At the rev-vdW-DF2 level, InGaO2 (R3m) shows an average volume per atom of 16.3 A^3/atom.
At the r²SCAN level, NbMoN2 (#164) (-1% biaxial strain parallel to (0001)) shows an average volume per atom of 10.2 A^3/atom.
At the GGA-PBE level, ScInN2 (#187) (+2.4% [0001] uniaxial strain) shows an average volume per atom of 14.5 A^3/atom.
At the PET-OMat-S (machine-learned potential) level, GaAlNAs (#25) shows an average volume per atom of 16.6 A^3/atom.
At the GGA-PBE level, Mn2PBr (#8) shows an average volume per atom of 20.0 A^3/atom.
At the PET-OMAD-S (machine-learned potential) level, Cd6ZnSeTe6 (#8) shows an average volume per atom of 32.4 A^3/atom.
At the LDA level, Hf2ZrTi2N5 (#160) shows an average volume per atom of 10.4 A^3/atom.
According to SevenNet-l3i5 (machine-learned potential), Ni4SiGe3 (#6) (-1.5% biaxial strain parallel to (010)) has an average volume per atom of 13.1 A^3/atom.